Calculated properties

Within MACE-MPA-0+D3(BJ) (machine-learned potential), half-Heusler titanium nickel tin is found to have a formation enthalpy of -0.55 eV atom⁻¹.

Within LDA, tetragonal VPdGe (P4/nmm) (remark: doubtful: it includes the strain energy of another functional's geometry) is found to have a formation enthalpy of -0.29 eV atom⁻¹.

tetragonal WCu (P4/mmm) was studied in PBEsol, where its formation enthalpy equals 0.36 eV atom⁻¹.

orthorhombic Pt₃Zn₃SnSb (Pmm2) was studied in PBE, where its formation enthalpy equals -0.23 eV atom⁻¹.

Within PBE, trigonal GaInBN₃ (P3m1) is found to have a formation enthalpy of 0.00 eV atom⁻¹.

Within WC, L12 Ni₃Pd (Pm3̄m) is found to have a formation enthalpy of 0.04 eV atom⁻¹.

Within LDA, trigonal RbLi₃O₂ (P3̄m1) (remark: doubtful: it includes the strain energy of another functional's geometry) is found to have a formation enthalpy of -1.45 eV atom⁻¹.

Within PBE, L12 Ni₃Fe is found to have a formation enthalpy of -0.10 eV atom⁻¹.

Measurements on VO2 (alpha, monoclinic, P21/c) find a formation enthalpy of -717.6 kJ/mol, or -2.479 eV/atom (298 K). Within r2SCAN, CaCl2-type vanadium dioxide (remark: doubtful: it includes the strain energy of another functional's geometry) is found to have a formation enthalpy of -2.66 eV atom⁻¹.

Within r2SCAN, B2 MgAu (Pm-3m) is found to have a formation enthalpy of -0.62 eV atom⁻¹.

IrPS (Pmn21) was studied in BLYP (remark: doubtful: it includes the strain energy of another functional's geometry), where its formation enthalpy equals -0.60 eV atom⁻¹.

Within PET-MAD-S 1.6 (machine-learned potential), monoclinic PtGe₄Se₂Te₃ (Cm) is found to have a formation enthalpy of -0.09 eV atom⁻¹.

MgGeO2 (Cm) was studied in rev-vdW-DF2, where its formation enthalpy equals -1.96 eV atom⁻¹.

Cs2Rb2NCl (Pm) was studied in PBEsol, where its formation enthalpy equals -0.31 eV atom⁻¹.

Within revTPSS, CoAgSi2 (Pmn21) (remark: doubtful: it includes the strain energy of another functional's geometry) is found to have a formation enthalpy of -0.01 eV atom⁻¹.

tetragonal TaSiC₂ (P4̄m2) was studied in r2SCAN (remark: doubtful: it includes the strain energy of another functional's geometry), where its formation enthalpy equals 0.11 eV atom⁻¹.

Within rVV10, Pb2LaNbO6 (Pmm2) is found to have a formation enthalpy of -2.36 eV atom⁻¹.

Li3WBr6 (Fm-3m) was studied in PBEsol, where its formation enthalpy equals -0.83 eV atom⁻¹.

In the lab, SnS2 (P-3m1) shows a formation enthalpy of -167.4 kJ/mol (298 K). Within LDA, 4H-tin disulfide (remark: doubtful: it includes the strain energy of another functional's geometry) is found to have a formation enthalpy of -0.52 eV atom⁻¹.

Within PET-MAD-S 1.6 (machine-learned potential), trigonal SnSi₂CGe₂ (P3m1) is found to have a formation enthalpy of 0.24 eV atom⁻¹.

monoclinic Pt₂Co₂SiGe₃ (Pm) was studied in PBEsol, where its formation enthalpy equals -0.47 eV atom⁻¹.

Within PBEsol+D3(BJ), Ca2Cl3Br (P-6m2) is found to have a formation enthalpy of -2.36 eV atom⁻¹.

rhombohedral MgPbSSe (R3m) was studied in r2SCAN (remark: doubtful: it includes the strain energy of another functional's geometry), where its formation enthalpy equals -1.07 eV atom⁻¹.

Within SevenNet-0 (machine-learned potential), hexagonal TiWN₂ (P6̄m2) is found to have a formation enthalpy of -0.98 eV atom⁻¹.

trigonal InGaSe₂Te (P3m1) was studied in LDA, where its formation enthalpy equals -0.36 eV atom⁻¹.

Within PET-OMat-S+D3(BJ) (machine-learned potential), tetragonal CsNaMgSe₂ (P4̄m2) is found to have a formation enthalpy of -0.80 eV atom⁻¹.

Within PBE, CoPt3Ge4 (Pm) is found to have a formation enthalpy of -0.41 eV atom⁻¹.

trigonal Ga₂AlP₂Sb (P3m1) was studied in PBE, where its formation enthalpy equals -0.27 eV atom⁻¹.

orthorhombic AgNiHfF₇ (Cmcm) was studied in PBE+U, where its formation enthalpy equals -3.00 eV atom⁻¹.

Within LDA, tetragonal NbTaC₂ (P4/mmm) is found to have a formation enthalpy of -0.68 eV atom⁻¹.

Within PBE, monoclinic YIn₂GaN₄ (Cm) is found to have a formation enthalpy of -0.35 eV atom⁻¹.

Within PET-OMAD-S (machine-learned potential), monoclinic LaSc₂AlN₄ (P2/m) is found to have a formation enthalpy of -1.35 eV atom⁻¹.